Simulation summary

compound	symmetry	method	E_form [eV/atom]	measured
Cr5Te6	R-3	r2SCAN meta-GGA	-0.4	-
lanthanum oxynitrate	P-62m	r2SCAN meta-GGA	-1.8	-
PrAcAl2O6	Fm-3m	r2SCAN meta-GGA	-3.6	-
sodium dititanate	C2/m	HSE06 hybrid DFT	-2.7	Na2Ti2O5 (phase not stated): formation enthalpy -2539.7 kJ/mol (298 K)